Computed values

formula & space group & system & theory & remark & result \\
\hline
Ru(0001) slab with an ordered (2×2) overlayer of O adatoms in threefold hcp positions (¼ monolayer) & - & surface Ru atom (bonded to H, O and 9 Ru; 1.1 Å below the adsorbate-free surface's top heavy atom; one of 2 alike) beside reacted HBr (split into Br (on Ru) and H (on Ru)), coverage = 0.99/nm2 & r2SCAN ΔSCF on r2SCAN+rVV10 geometries & other products may be lower & BE(Ru 3d5/2) relative to the Fermi edge with single-line experimental calibration 280.08 eV; Ru 3d5/2 binding energy shift relative to the substrate peak 0.09 eV; Ru 3d5/2 XPS shift due to initial-state effects, measured from the substrate's own peak 0.15 eV; core-hole screening contribution to the Ru 3d5/2 BE shift relative to the substrate signal -0.06 eV \\
zirconium & P63/mmc & H interstitial migration & r2SCAN+rVV10 on rescaled r2SCAN geometries & the same calculation in r2SCAN missed its lab check on activation energies & migration barrier for 3D diffusion without ZPE correction 0.48 eV; Em for 3D diffusion (incl. r2SCAN ZPE) 0.47 eV \\
oxygen vacancy in amorphous In–Ga–O (In:Ga = 3:1) & - & N = 180 atoms, sample 4 & HSE06 hybrid DFT & a learned potential made the glass; not checked against measurements; the RPA puts such levels lower in energy & defect level +2/0 below EC (positive = below the CBM), with each charge state at its minimum-energy site -0.44 eV \\
the gas-phase reaction HfCp(OMe)3 → HfCp(OMe)2 + OMe & - & - & a collision-limit estimate on CCSD(T)//PBE0-D3(BJ) & not checked against measurements & log10 k∞ (s⁻¹), upper bound, 200 °C -33.4; log10 k∞ (s⁻¹), upper bound, 300 °C -24.2; log10 k∞ (s⁻¹), upper bound, 400 °C -17.7 \\
polar orthorhombic (Pca21) ZrO2 with Ge on 6.25% of the cation sites & - & (111) layer biaxially strained by 0%, one Zr30Ge2O64 quasirandom cell, no configurational averaging & DFT-LDA & not checked against measurements & cell parameter a 5.237 angstrom; unit-cell dimension along the b axis 4.988 angstrom; c-axis length 5.010 angstrom \\
polar orthorhombic (Pca21) HfO2 with Al on 12.5% of the cation sites and compensating vacancies on 3.12% of the O sites, with the dopants filling adjacent cation planes in turn, normal to the polar phase's b axis & - & zero external stress, Hf28Al4O62 periodic cell, one domain, index 1 for the long axis and 3 for the polar axis, pointing along P relative to fluorite & DFT (PBEsol) & not checked against measurements & piezoelectric charge constant d33 -2.9 pm/V; piezoelectric charge constant d31 -2.3 pm/V; piezoelectric charge constant d32 -1.6 pm/V; piezoelectric charge constant d15 -4.9 pm/V; piezoelectric charge constant d24 5.8 pm/V; effective thin-film piezoelectric constant d33,f, clamped in plane, along c -4.18 pm/V \\
In-Ga-Zn oxide (amorphous, 2:1:3 metal atomic ratio) & - & O atom (bonded to 1 In, 1 Ga and 2 Zn; 2.77 Å from the defect) at an O vacancy holding one H (charge +1; as H on metal; the missing O was bonded to 1 In, 2 Ga and 1 Zn; nearest metals Ga at 1.8 Å, Zn at 2.0 Å, Ga at 2.3 Å, In at 2.6 Å and In at 3.3 Å) & HSE06 on r2SCAN geometries & such values missed their lab check; a learned potential made the glass & ¹⁷O quadrupole coupling C_Q (eQV_zz/h) 2.07 MHz \\
nickel monosilicide & Pnma & H interstitial migration, without tunneling correction, fastest diffusion direction [010] & r2SCAN + harmonic transition-state theory & not checked against measurements & base-10 logarithm of the diffusivity D (m²/s) at 100 °C -10.4; base-10 logarithm of the diffusivity D (m²/s) at 400 °C -8.4; base-10 logarithm of the diffusivity D (m²/s) at 800 °C -7.5; diffusion Ea (local Arrhenius slope, 400 °C) 0.32 eV; log₁₀[D₀/(m² s⁻¹)] at 400 °C -6.0 \\
reaction of F⁻ with the GeH(GeH3)2–H cluster model of Ge that breaks the Ge–H bond in water & - & no further explicit waters, etchant at 1 mol/L, direct path with no adduct & B3LYP-D4/C-PCM & this method missed its lab check; rough, as its top isn't a saddle; with so few waters the separated reactants lie too high, so the etchant seems too reactive; ωB97M-V's barriers for Ge and SiGe are far above those from measured etch rates & Gibbs free energy at 25 °C of the upper point relative to the lower point (points taken from the ωB97M-V barrier) 138.5 kJ/mol \\
aqueous conversion of [InCl3(OH)(H2O)2]⁻ (distorted octahedral, singlet) to [InCl3(OH)(H2O)]⁻ (trigonal bipyramidal, singlet) & - & reaction balanced with liquid water & PBE0-D3(BJ)/SMD//B3LYP-D4 with no outer waters & not checked against measurements & Gibbs energy change under standard-state conditions at 25 °C -16.1 kJ/mol \\
zinc-blende boron nitride & - & B-site Co (Co_B) & DD-RSH-CAM & less sure for a partly filled d or f shell; a charge may not be stable; this method missed its lab check & transition level ε(+1/+2) measured from the VBM 0.07 eV; transition level ε(+1/+2) measured down from the CBM 6.47 eV \\
Ga-doped SiGe (F-43m, 7.3×10²⁰ cm⁻³, 3.12% of Ge sites substituted) & - & neutral dopants arranged periodically in an ordered alloy, fixed undoped r2SCAN cell, without spin-orbit interaction & HSE06 on r2SCAN geometries & this method missed its lab check & calculated change in Eg on adding as many holes to the undoped host in jellium -0.006 eV; Drude effective mass of the pure host with as many valence-band holes on a homogeneous negative background 0.321 m_0; unscreened free-carrier plasma energy of the dopant-free host under p-type jellium doping to the same carrier concentration 1.77 eV \\
gaseous ZnMePh & - & name: methyl(phenyl)zinc & ωB97M-V//ωB97X-D3(BJ) & the ion is at best metastable & Zn 4s component of the MO hosting the attached electron after geometry relaxation of the anion 36 %; C 2p component of the MO hosting the attached electron after geometry relaxation of the anion 12 %; C 2s component of the MO hosting the attached electron after geometry relaxation of the anion 8 %; fraction of the relaxed anion's excess-electron orbital outside the occupied free-atom shells 42 %; r_rms of the extra electron's orbital in the relaxed anion 2.7 angstrom \\
low quartz (silica) & - & Ge–As complex (Ge_Si–As_Si), charge 0, spin 1/2, about C1 symmetry, nucleus: O with 1 Si at 1.63 Å and 1 As at 1.81 Å, 1.81 Å from the atom with the most spin & HSE06 hybrid DFT & this charge is never the stable one & ¹⁷O hyperfine coupling (Axx + Ayy + Azz)/3 -103 MHz; ¹⁷O axial hyperfine parameter b with A∥ = a + 2b -42.9 MHz; CQ(¹⁷O) -6.13 MHz; ηQ 0.69; Voronoi spin population of the atom 0.242 electrons; site-projected net spin of s character (PAW sphere) 0.013 electrons \\
β-Ga2O3 film (C2/m phase, (-201) orientation, free-standing, 6 cation layers) & - & 4 HF adsorbed per side per 45 Å², (2×1) surface unit cell, indices of the 12.2 × 3.0 × 5.8 Å bulk cell & one-shot HSE06 on r2SCAN+rVV10 orbitals and geometries & not checked against measurements; sensitive to the arrangement of H; the k-mesh can miss a band edge & IP (average of both sides) 7.71 eV; electron affinity referenced to the mean vacuum level of the two surfaces 3.25 eV; calculated electronic band gap (counting any surface states) 4.45 eV \\
F-for-O substitution in amorphous In-Zn oxide with 1 In to every 5 Zn & - & O site originally coordinated by Zn (1.98 Å) and two In (2.09 and 2.10 Å) & r2SCAN meta-GGA & a learned potential made the glass; not checked against measurements; one site in one model; in a larger cell the conduction band may take its electrons; includes a lasting rearrangement of the glass & transition level ε(−1/+1) measured down from the CBM -0.76 eV \\